{"compound": "Na2Mn2Cl7", "space_group": "C2/m", "method": "r²SCAN+U", "density [g/cm3]": 2.56, "decomposition energy (negative if stable) [meV atom⁻¹]": 43}
{"compound": "Na₂Bi₂V₃F₁₇", "space_group": "P-1, #2", "method": "r²SCAN+rVV10", "magnetic moment [μB per atom]": 0.0}
{"compound": "dithulium trisulfide", "space_group": "P-1, #2", "method": "HSE06", "remark": "4f levels left out", "computed minimum direct band gap [eV]": 3.23}
{"compound": "CsAlVF₆", "space_group": "Imma, #74", "method": "r²SCAN+U", "remark": "the magnetic order is undecided", "magnetic moment [μB per atom]": 0.3}